At the DFT (PBEsol) level, a (10-10) slab of hexagonal Mo2Ni3P (P6_3/mmc) (thickness t = 4.1 Å) shows a mean distance to the nearest neighbour of 2.318 Å, a distance between the film's outermost nuclei of 2.545 Å and a shortest distance between two atoms of 2.230 Å.
At the DFT (PBEsol) level, a film with its surfaces parallel to the (100) planes of GeTe (thickness ≈ 12 Å, Cd substituted for the outermost Ge) shows a mean distance to the nearest neighbour of 2.873 Å, a height between the outermost atoms of 9.275 Å and a distance from a replaced site to the nearest atom of the rest of the film of 2.863 Å.
According to DFT (PBE), a (11-20) slab of trigonal As2CoNi (P-3m1) (thickness t = 5.4 Å) has a mean distance to the nearest neighbour of 2.307 Å, a distance between the film's outermost nuclei of 3.680 Å and a shortest distance between two atoms of 2.261 Å.
According to DFT (PBE), a (11-20) slab of trigonal MoTaW (P3m1) (thickness t = 4.5 Å) has a mean distance to the nearest neighbour of 2.593 Å, a distance between the film's outermost nuclei of 2.319 Å and a shortest distance between two atoms of 2.558 Å.
According to rev-vdW-DF2, a sheet of GeSb2STe3 (R3m) (2 layers) has a mean distance to the nearest neighbour of 2.891 Å, a height between the outermost atoms of 24.38 Å and a mean spacing of the layers of 13.51 Å.
At the DFT (PBEsol) level, a (11-20) slab of trigonal Al2As3B (P3m1) (thickness t = 3.8 Å) shows a mean distance to the nearest neighbour of 2.194 Å, a distance between the film's outermost nuclei of 2.639 Å and a shortest distance between two atoms of 1.973 Å.
At the DFT (PBE) level, an isolated sheet of GeSe3Sn2Te3 shows a mean distance to the nearest neighbour of 2.742 Å, a height between the outermost atoms of 3.684 Å, a lattice constant a of 3.846 Å, a lattice constant b of 20.56 Å, a mean distance from Se to its 3 nearest neighbours of 2.708 Å and a mean distance from Te to its 3 nearest neighbours of 2.917 Å.
According to DFT (PBEsol), a (001) slab of monoclinic CoPdSi2 (P2_1) (thickness t = 9.2 Å) has a mean distance to the nearest neighbour of 2.331 Å, a distance between the film's outermost nuclei of 8.083 Å and a shortest distance between two atoms of 2.272 Å.
At the PBE+D3(BJ) level, a sheet of ReMoS2Se2 (C2/m) (2 layers) shows a mean distance to the nearest neighbour of 2.428 Å, a height between the outermost atoms of 9.670 Å and a mean spacing of the layers of 6.327 Å.
At the DFT (PBE) level, the (11-20) surface of Sn2Si3C4Ge (P3m1) (5.2 Å film) shows a mean distance to the nearest neighbour of 1.956 Å, a distance between the film's outermost nuclei of 4.876 Å and a shortest distance between two atoms of 1.564 Å.
At the DFT (PBE) level, a (100) slab of orthorhombic I2Sr (Pnma) (thickness t = 12.6 Å) shows a mean distance to the nearest neighbour of 3.341 Å, a distance between the film's outermost nuclei of 9.780 Å and a shortest distance between two atoms of 3.283 Å.
At the DFT (PBE) level, a (110) film of AlAs (about 10 Å thick, with P for the outermost As) shows a mean distance to the nearest neighbour of 2.413 Å, a height between the outermost atoms of 8.239 Å and a distance from a replaced site to the nearest atom of the rest of the film of 2.372 Å.